Calculated properties

MoS₂ (6 layers) in stacking configuration AbA→BcB→CaC→AbA→CaC→BcB, sites labeled bottom to top, uppercase for anions and lowercase for cations; LDA (remark: not checked against measurements); valence band edge referenced to the upper vacuum level: -5.295 eV; conduction-band minimum (CBM) measured from the upper-surface vacuum level: -4.558 eV
SnS-type SnGeSeTe monolayer with an upper Ge–Te sublayer and a lower Sn–Se sublayer, geometry optimization started from a polar phase; r2SCAN (remark: not checked against measurements); valence band edge referenced to the upper vacuum level: -4.657 eV; conduction-band minimum (CBM) measured from the upper-surface vacuum level: -3.550 eV
SMoSe/SeMoS bilayer of Janus MoSSe in the AbA BcB configuration, +4% in-plane biaxial strain, sites labeled bottom to top, uppercase for anions and lowercase for cations; r2SCAN+rVV10 (remark: not checked against measurements); valence band edge Ev at the zone centre relative to the vacuum above the top surface: -5.833 eV; layer 1 contribution to the VBM (layers counted from the bottom): 42 %; layer 2 contribution to the VBM (layers counted from the bottom): 58 %; E_CBM(K) − E_vac (top side): -5.197 eV; proportion of the conduction-band-edge state localised in layer 1 from the bottom: 100 %; proportion of the conduction-band-edge state localised in layer 2 from the bottom: 0.00 %
ZnBr₂ (CdI₂ type) on PtSe₂ as a parallel bilayer in the eclipsed AbC AbC stacking, atomic planes listed from the bottom, A/B/C for anions, layers strained to share one in-plane unit cell; optB86b-vdW (remark: not checked against measurements); valence band edge referenced to the upper vacuum level: -5.624 eV; conduction-band minimum (CBM) measured from the upper-surface vacuum level: -4.260 eV
bilayer of WSiGeN4 (N-Si-N-W-N-Ge-N from the bottom) on WSi2N4 in AbBcBbA BcCaCcB stacking, atomic planes listed from the bottom, A/B/C for anions, layers strained to share one in-plane unit cell; optB86b-vdW (remark: not checked against measurements); valence band edge referenced to the upper vacuum level: -5.611 eV; conduction-band minimum (CBM) measured from the upper-surface vacuum level: -3.905 eV
monolayer SnSe2 on a polar monolayer of CuBiP2Se6, √3×√3 on 1×1 cells, rotated by 30°, the polar layer strained to fit, the polar layer's dipole away from SnSe2, which lies on its side without the Cu; optB86b-vdW (remark: not checked against measurements); valence band edge referenced to the upper vacuum level: -6.089 eV; conduction-band minimum (CBM) measured from the upper-surface vacuum level: -5.324 eV
a bilayer of H-WSeTe (Se-W-Te from the bottom) in AbA BaB stacking, sites lettered from the bottom, anions in capitals; rev-vdW-DF2 with spin-orbit coupling (remark: not checked against measurements); VB edge position at K relative to E_vac on the upper side: -4.027 eV; layer 1 contribution to the VBM (layers counted from the bottom): 98 %; layer 2 contribution to the VBM (layers counted from the bottom): 2 %; conduction band edge at a fraction 0.58 of the path from Γ to K with respect to the vacuum level above the slab: -3.504 eV; proportion of the conduction-band-edge state localised in layer 1 from the bottom: 9 %; proportion of the conduction-band-edge state localised in layer 2 from the bottom: 91 %
monolayer PtSSe on monolayer ZrS₂, S-Pt-Se from the bottom, in AbC BcA stacking, atomic planes listed from the bottom, A/B/C for anions, layers strained to share one in-plane unit cell; LDA (remark: not checked against measurements); valence band edge referenced to the upper vacuum level: -5.524 eV; conduction-band minimum (CBM) measured from the upper-surface vacuum level: -4.866 eV
4-layer GaSe with AbbA BccB CaaC BccB stacking, sites labeled bottom to top, uppercase for anions and lowercase for cations; rev-vdW-DF2 (remark: not checked against measurements); valence band edge referenced to the upper vacuum level: -5.420 eV; conduction-band minimum (CBM) measured from the upper-surface vacuum level: -4.404 eV
a bilayer of GaSe-type Ga2SSe (S-Ga-Ga-Se from the bottom) on SnS2 in AbC AbbA stacking, sites lettered from the bottom, anions in capitals, strained to a common lattice; LDA (remark: not checked against measurements); valence band edge referenced to the upper vacuum level: -5.944 eV; conduction-band minimum (CBM) measured from the upper-surface vacuum level: -5.126 eV
a bilayer of MoSiGeN4 (N-Ge-N-Mo-N-Si-N from the bottom) on MoSi2N4 in AbBcBbA CaAbAaC stacking, sites lettered from the bottom, anions in capitals, strained to a common lattice; LDA (remark: not checked against measurements); valence band edge referenced to the upper vacuum level: -4.986 eV; conduction-band minimum (CBM) measured from the upper-surface vacuum level: -3.921 eV
a bilayer of SnSSe (Se-Sn-S from the bottom) on HfSe2 in AbC BcA stacking, sites lettered from the bottom, anions in capitals, strained to a common lattice; HSE06 on r2SCAN+rVV10 geometries (remark: not checked against measurements); valence band edge Ev at the zone centre relative to the vacuum above the top surface: -6.450 eV; layer 1 contribution to the VBM (layers counted from the bottom): 99 %; layer 2 contribution to the VBM (layers counted from the bottom): 1 %; conduction band minimum at M relative to the top vacuum level: -5.327 eV; proportion of the conduction-band-edge state localised in layer 1 from the bottom: 53 %; proportion of the conduction-band-edge state localised in layer 2 from the bottom: 47 %